First-principles data

crystal, space group, system, method, density of states within about 0.2 eV of the Fermi level [states/eV per atom]
intermetallic Pt4Ag(001) slab, "C2/m, #12", film thickness 6.0 Å, LDA, 1.583
CaRhP (calcium rhodium phosphide), "I41md, #109", -, MVS, 0.433